Computed values

## Li2VSiO5 (P4/nmm)
r²SCAN+U and HSE06 results
static permittivity: 11.8

## LaYZn2Ge2 (P63/mmc)
DFT (r2SCAN) results
resistivity rise at 300 K: 0.36 % per K
resistivity at 77 K: 6.0 μΩ cm
resistivity of 8nm wire along best of three axes at 300 K: 68 μΩ cm
current weighted mean free path at 300 K: 14 nm
Drude lifetime at 300 K: 26 fs
electronic thermal conductivity by Wiedemann Franz at 300 K: 20 W/(m K)

## PtSeS (P3m1), p-type conduction
r²SCAN+SOC results
remark: The undoped crystal's own electrons and holes change the coefficient by 10 μV/K or more up to 10¹⁸ per cm³ at 300 K, up to 10¹⁹ at 600 K and up to 10²⁰ at 900 K, and the second set's often at heavier doping and lower temperature too. Those values, of which some even have their sign reversed, hang on the gap, and on giving electrons and holes the same relaxation time. r2SCAN usually makes a gap too narrow. HSE06 gives these bands a gap of 0.58 eV
highest power factor over relaxation time (300 K): 11 ×10¹⁰ W/(m K² s)
highest power factor over relaxation time (600 K): 33 ×10¹⁰ W/(m K² s)
highest power factor over relaxation time (900 K): 61 ×10¹⁰ W/(m K² s)

## zinc nitride fluoride (Zn₂NF) (Pna2₁), electrons as charge carriers
HSE06+SOC results
Seebeck coefficient at 900 K (doping 1e+18 per cm³): -516 μV/K
Seebeck coefficient at 900 K (doping 1e+19 per cm³): -320 μV/K
Seebeck coefficient at 900 K (doping 1e+20 per cm³): -142 μV/K

## PrSr₂SbO₆ (P2₁/c), at T = 300 K
DFT (r2SCAN) results
frequency below which heat is carried (50%): 56 cm-1
frequency below which heat is carried (90%): 187 cm-1

## Ag₂SrBaAs₂ (P3̄m1)
r²SCAN+rVV10 results
nearest neighbours (Ag–As): 2.64 Å
nearest neighbours (Sr–Ag): 3.31 Å
nearest neighbours (Ba–As): 3.45 Å

## KDyS2 (R-3m), at 300 K
r²SCAN+rVV10 results
lattice thermal conductivity: 5.2 W/(m K)
isotopically pure lattice thermal conductivity: 5.3 W/(m K)
lattice thermal conductivity in 100 nm grains: 3.6 W/(m K)
lattice thermal diffusivity: 3.4 mm²/s
isochoric heat capacity: 1.53 MJ/(m³ K)
heat capacity weighted anharmonic linewidth percent of frequency: 1.4

## potassium iodate (KIO₃) (R3c)
DFT (r2SCAN) results
mean phonon frequency (K): 103 cm-1
mean phonon frequency (I): 196 cm-1
mean phonon frequency (O): 371 cm-1